Calculated properties

Compound	Space group	Theory	Remark	E_form [eV per atom]
Sb2AgTe4	P3m1	MACE-MPA-0 (machine-learned potential)	doubtful: it includes the strain energy of another functional's geometry	0.0
Pb3GeSe4	C2/m	N12	doubtful: it includes the strain energy of another functional's geometry	-0.2
Ga2InY2P5	I4mm	OFR2	-	-0.7
ZnCoBa2N2	Pmmm	hybrid DFT (HSE06)	-	-0.3
IrSeBr	Pmmn	r2SCAN-L	doubtful: it includes the strain energy of another functional's geometry	-0.4
AuCaAs	P-62m	r2SCAN+D3(BJ)	doubtful: it includes the strain energy of another functional's geometry	-0.9
BeSnZnSe3	P3m1	WC	doubtful: it includes the strain energy of another functional's geometry	-0.4
Al3Rh2	P-3m1	hybrid DFT (HSE06)	-	-1.0
CuI2	C2/m	DFT (LDA)	-	-0.5
BaSrAs	I4/mmm	DFT (r2SCAN)	-	-1.0
Nb2CoCu	I4/mmm	r2SCAN+rVV10	-	0.1
SnZnS3	R-3	BEEF-vdW	doubtful: it includes the strain energy of another functional's geometry	-0.5
GaPtNb	P-62m	DFT (r2SCAN)	-	-0.6
Sr2Au2TiSe5	C2/m	optPBE-vdW	doubtful: it includes the strain energy of another functional's geometry	-1.1
AlGaSc2N4	I-4	DFT (r2SCAN)	-	-1.4
cubic ScPb2TaO6	Fm-3m	DFT (LDA)	doubtful: it includes the strain energy of another functional's geometry	-2.7
Cu2Ag2Ni3	C2/m	PET-OMat-S (machine-learned potential)	-	0.2
Al3HgIr4	P4/mmm	DFT (PBEsol)	-	-0.5
Ag3CoSr4	R-3m	hybrid DFT (HSE06)	not the ground state	-0.1
Mo3SiC	Cmcm	hybrid DFT (HSE06)	doubtful: it includes the strain energy of another functional's geometry	-0.2
Zn3Pd2Ce	P6/mmm	PET-OMat-S (machine-learned potential)	-	-0.6
Ag5SbO4Se	P4/nmm	WC	doubtful: it includes the strain energy of another functional's geometry	-0.4
Sn7S5Se2	R-3m	DFT (LDA)	doubtful: it includes the strain energy of another functional's geometry	-0.6
Li2IrMg	P4/mmm	hybrid DFT (HSE06)	-	-0.1